Computed values

zinc blende GaAs(110), 10.2 Å film by HSE06@PBE => electron affinity (EA) 3.8 eV; vs experiment: electron affinity 4.07 eV (single crystal, (110) face, photoelectric threshold minus gap)